Compound	Space group	Case	Method	Remark	Result
Pb₃Se₂SnTe₂	R3m	neutral tellurium-on-selenium antisite (next to 6 Pb), 32-atom cell	DD-RSH-CAM	-	calculated widest gap near the Fermi level 0.455 eV; calculated gap between filled and empty levels 0.455 eV
K2Te5	C2/m	Br substituting for Te (4-fold site), 1 in 20	DFT-r2SCAN	-	calculated gap between filled and empty levels 0.000 eV
Mn₃S₈Y₃	R3̄m	-	DFT-r2SCAN	not the ground state	density of states within about 0.4 eV of the Fermi level 0.163 states/eV per atom; spin polarisation near the Fermi level 99.99 %; largest spin moment on one atom 4.317 μB
ordered In₀.₅Al₀.₅S₀.₇₅Se₀.₂₅	-	2D slab	DFT-r2SCAN	-	electron affinity 3.9 eV
HfPdSi	Pnma	neutral hafnium-on-palladium antisite, 24-atom cell	DFT-r2SCAN	-	mean outward shift of the defect site's first shell of neighbours 0.036 Å; largest shift of a host atom 0.120 Å
MgS₂Se₂Ta₂	Pnnm	-	SOGGA	doubtful: the gap is so narrow that the bands may be inverted	mean electron mass 0.54 m_e
Al₂B₂CaO₇	R32	substitutional indium on the aluminum site, 1 in 8	MACE-MPA-0 (machine-learned potential)	-	substitution energy 4.6 eV
AlCuMg₂	-	(0001) surface slab, about 13 Å thick (on the ordered crystal's own axes), with Zn for the outermost Mg	DFT (LDA)	-	density of states within about 0.2 eV of the Fermi level 0.291 states/eV per atom